[WC] Mg5STe4 (I-4m2): computed band gap = 2.25 eV